ytterbium dichloride (Pnnm, no. 58) | r²SCAN+rVV10 | net spin moment 0.00 μB per atom
TmHg (Pm-3m) | r²SCAN (remark: 4f moments left out) | net spin moment 0.00 μB per atom
Cs$_2$KSbF$_6$ (R3m, no. 160) | r²SCAN+U | net spin moment 0.00 μB per atom
KBi (P2$_1$2$_1$2$_1$, no. 19) | r²SCAN+rVV10 | net spin moment 0.00 μB per atom
Ca$_3$MgPd$_2$Cd$_4$ (P4/mbm, no. 127) | r²SCAN | net spin moment 0.00 μB per atom
YNi$_2$Be$_3$ (P6/mmm, no. 191) | r²SCAN+rVV10 | net spin moment 0.00 μB per atom
Ra$_2$CuSbF$_2$ (P6$_3$/mmc, no. 194) | PBEsol | net spin moment 0.00 μB per atom
ScAuSi (P-6m2, no. 187) | r²SCAN | net spin moment 0.00 μB per atom
AcGaO (P2$_1$/m, no. 11) | r²SCAN | net spin moment 0.00 μB per atom
Li$_2$CdZn (F-43m, no. 216) | r²SCAN+rVV10 | net spin moment 0.00 μB per atom
HfZrO$_2$Se$_2$ (R3, no. 146) | r²SCAN | net spin moment 0.00 μB per atom
CaMg$_6$ZrB$_4$ (P3m1, no. 156) | PBEsol | net spin moment 0.00 μB per atom
MoAl$_5$ (P6$_3$22, no. 182) | r²SCAN | net spin moment 0.00 μB per atom
LuRh$_3$ (Pm-3m, no. 221) | r²SCAN | net spin moment 0.00 μB per atom
BaPb$_2$F$_6$ (P-3m1, no. 164) | r²SCAN | net spin moment 0.00 μB per atom
PbSc$_2$Br$_4$Cl$_4$ (C2/m, no. 12) | rev-vdW-DF2 | net spin moment 0.00 μB per atom